At the LDA level, ZrWV2C4 (space group C2/m, No. 12) shows an average DOS within approximately ±0.2 eV of the Fermi level of 0.435 states/eV per atom.
According to PBEsol, CdB2Te4 (space group I422, No. 97) (in the unit cell of PbB2Te4) has an average DOS within approximately ±0.2 eV of the Fermi level of 0.166 states/eV per atom.